First-principles data

Cd1 Te1(110), film thickness 7.0 Å by GGA-PBE => valence band maximum below the vacuum level 5.3 eV; vs measured: ionisation energy = 5.78 eV ((110) face, photothreshold)
Ge2 Si3 Sn3 (R3m, no. 160) by GFN1-xTB (tight binding) => GH 23.45 GPa, E_VRH 62.64 GPa, elastic stiffness coefficient c11 94.47 GPa, elastic stiffness coefficient c12 49.20 GPa, elastic stiffness coefficient c13 42.40 GPa, elastic stiffness coefficient c33 114.6 GPa
Co1 Cu2 Ni1 (I-4m2, no. 119) by SevenNet-0 (machine-learned potential) => GH 45.55 GPa, E_VRH 125.2 GPa, elastic stiffness coefficient c11 212.8 GPa, elastic stiffness coefficient c12 146.1 GPa, elastic stiffness coefficient c13 147.7 GPa, elastic stiffness coefficient c33 196.1 GPa
Ti2AuCu (P4mm) by PET-OMAD-S (machine-learned potential) => GH 66.68 GPa, E_VRH 172.8 GPa, elastic stiffness coefficient c11 184.9 GPa, elastic stiffness coefficient c12 129.6 GPa, elastic stiffness coefficient c13 105.1 GPa, elastic stiffness coefficient c33 222.1 GPa
rock-salt InN (Fm-3m), (001) surface, 9.3 Å film by r2SCAN+D4 => WF 4.3 eV
TiRuO4 (Cmmm), N substituting for O (next to 2 Ru and 1 Ti), 25% N by WC => electronic density of states near the Fermi level (within about 0.4 eV) 0.267 states/eV per atom
2H-WTe2 (P63/mmc), sheet, 4 layers by PBE+SOC => hole effective mass mh* harmonically averaged over directions 0.308 m₀
Sb2 Zn1 (Pa-3, no. 205) by LDA => unit cell dimension a 6.550 Å, density 7.300 g/cc, mean NN distance 2.713 Å, min. internuclear distance 2.713 Å